First-principles data

[r²SCAN] complex of one oxygen vacancy and 2 fluorine atoms near the interface of orthorhombic-phase HfO2(100) on amorphous SiO2, in o-HfO2, 0.3 Å away from interface 1 (remark: one site in one model; includes a wider rearrangement of the stack; not checked against measurements): Eb relative to 2 free F atoms (positive if bound), at fixed charge q = +1 = 9.26 eV